## A15 V<sub>3</sub>Ge, in the V<sub>3</sub>Si lattice
LAK results
average DOS within approximately ±0.2 eV of the Fermi level: 1.107 states/eV per atom
spin polarisation near the Fermi level: -28.54 %
maximum spin magnetic moment on a single atom: 0.166 Bohr magnetons

## Cu3Au-type HfRh<sub>3</sub>
WC results
average DOS within approximately ±0.2 eV of the Fermi level: 0.894 states/eV per atom
mean Fermi velocity ⟨v<sub>F</sub>⟩: 4.305 10⁵ m/s

## hcp Mg (P63/mmc)
WC results
average DOS within approximately ±0.2 eV of the Fermi level: 0.418 states/eV per atom
orientationally averaged unscreened plasma frequency: 7.722 eV
ab-plane unscreened plasma frequency: 7.473 eV
Drude plasma energy ħω_p along the c axis: 8.199 eV
(ρλ)_avg over directions: 9.620 10⁻¹⁶ Ω m²
in-plane ρ<sub>0</sub> × λ (⊥ c): 10.02 10⁻¹⁶ Ω m²

## rock-salt ScAs (Fm-3m), +2.4% biaxial strain in the (001) plane, other dimensions held
GGA-PBEsol results
average DOS within approximately ±0.2 eV of the Fermi level: 0.139 states/eV per atom
orientationally averaged unscreened plasma frequency: 2.909 eV
ab-plane unscreened plasma frequency: 2.861 eV
Drude plasma energy ħω_p along the c axis: 3.002 eV
(ρλ)_avg over directions: 41.42 10⁻¹⁶ Ω m²
in-plane ρ<sub>0</sub> × λ (⊥ c): 42.60 10⁻¹⁶ Ω m²